Simulation summary

1. ordered Hf<sub>0.5</sub>Zr<sub>0.5</sub>O<sub>2</sub> in Pc, monoclinic, La–N complex (LaHf–NO), polar orthorhombic phase, alternating Hf/Zr (001) layers, charge state +2, O site coordinated by 2 Hf (2.12–2.24 Å) and 2 Zr (2.15–2.26 Å): r²SCAN (remark: such values missed their lab check, which had only other elements) initial-state Zr 3d binding-energy shift from the perfect crystal (one atom 2.7 Å from the defect's centre) 0.10 eV, initial-state Zr 3d binding-energy shift from the perfect crystal (one atom 3.2 Å from the defect's centre) 0.20 eV, initial-state Zr 3d binding-energy shift from the perfect crystal (one atom 4.8 Å from the defect's centre) 0.67 eV